At the r2SCAN+rVV10 level, the reaction In-O + H2 → In-H + H-O of one molecule with one In-O bond in InGaZnO4 (amorphous) (at one 2.2 Å bond picked for a low transition state, with the attacked In bonded to 5 O, and the leaving O to 2 Zn and 2 In at angles of 103°, 104° and 105° to the bond, before the molecule comes) (remark: a learned potential made the glass) shows a Bader charge on In at the site of attack of 1.90 e and an atoms-in-molecules (AIM) net charge of the leaving oxygen of -1.26 e.

According to r2SCAN+rVV10, the reaction In-O + H2 → In-H + H-O of one molecule with one In-O bond in In2O3 (amorphous) (at one 2.13 Å bond picked for a low transition state, with the attacked In bonded to 5 O, and the leaving O to 4 In at angles of 102°, 112° and 141° to the bond, with the molecule beside it, before it reacts) (remark: a learned potential made the glass; other bonds change too) has a Bader charge on In at the site of attack of 1.88 e, an atoms-in-molecules (AIM) net charge of the leaving oxygen of -1.22 e, a Bader charge of the molecule-derived attacking H of -0.08 e and a net Bader charge on the transferring H of 0.07 e.